{"compound": "CoCu3Ti3Al", "space_group": "C222, orthorhombic", "method": "GGA-PBEsol", "enthalpy of formation [eV atom⁻¹]": -0.1}